Calculated properties

## rhombohedral Hf2ZnAl3 [R-3m]
DFT-r2SCAN results
energy of formation: -0.5 eV per atom

## trigonal Cs2Rb3K4As3 [P-3m1]
r2SCAN+rVV10 results
energy of formation: -0.5 eV per atom

## tetragonal BeB2C2 [P-4n2]
DFT-r2SCAN results
energy of formation: 0.1 eV per atom

## hexagonal Ni2AsSe [P-6m2]
DFT-PBE results
energy of formation: -0.3 eV per atom